Computed values

tetragonal Pb2FeSnO6 in No. 123; r²SCAN (remark: doubtful: it includes the strain energy of another functional's geometry); energy of formation: -1.49 eV/atom
monoclinic ordered NiGe0.25Si0.75 in No. 6; r²SCAN (remark: doubtful: it includes the strain energy of another functional's geometry); energy of formation: -0.41 eV/atom